First-principles data

formula, symmetry, system, theory, remark, result
Pt5CdP, P4/mmm, keeping the MgPt5P lattice, DFT-PBEsol, without LO-TO splitting, maximum zone-center phonon frequency (no LO-TO splitting) 358 1/cm
In5Au2Sr, C2/m, -, DFT-PBEsol, -, DOS within ~0.2 eV of EF 0.345 states/eV per atom; Voigt–Reuss–Hill shear modulus 22.26 GPa; Young's modulus (Voigt–Reuss–Hill average) 59.37 GPa; Poisson's ratio νH in the Hill approximation 0.334; longitudinal acoustic velocity (polycrystalline average) 3.144 km/s; polycrystalline shear wave velocity 1.571 km/s
SnCaAs2O8, C2/m, -, DD-RSH-CAM, -, calculated E_gap 6.60 eV
GaAl3As2Bi2, P3m1, -, DFT (LDA), -, DOS within ~0.2 eV of EF 0.062 states/eV per atom
NaLiZnGeSe4, Pc, -, DFT-PBEsol, -, Voigt–Reuss–Hill shear modulus 10.63 GPa; Young's modulus (Voigt–Reuss–Hill average) 28.78 GPa; largest normal-mode wavenumber at the simulation cell's Brillouin-zone center 333.4 1/cm; Poisson's ratio νH in the Hill approximation 0.354; longitudinal acoustic velocity (polycrystalline average) 3.435 km/s; polycrystalline shear wave velocity 1.633 km/s
AgPdY2, P4/mmm, +2% (110) biaxial strain, r²SCAN+SOC, -, DOS within ~0.2 eV of EF 0.721 states/eV per atom; average in-plane stress (tensile positive) 2.120 GPa
Sr4GeS5, I4, -, optB88-vdW, without LO-TO splitting, maximum zone-center phonon frequency (no LO-TO splitting) 236 1/cm
MgNiSc, P-62m, -, DFT (r2SCAN), -, electrical resistivity at 300 K 78.0 μΩ·cm
calcium diantimonide, Cmcm, -, DFT-PBEsol, -, ΔHf -0.66 eV per atom
In3BN2P2, P-4m2, "under biaxial strain of +1.5% in the (001) plane, other dimensions fixed", PBEsol+D3, -, DOS within ~0.2 eV of EF 0.112 states/eV per atom
LaCaAsTe, R3m, -, DFT-PBEsol, doubtful, static dielectric constant ε0 19.6
Na2SrSiTe4, I222, keeping the SrAg2SiTe4 lattice, DFT (r2SCAN), -, lowest zone-center optical phonon frequency (negative if imaginary) 23.10 1/cm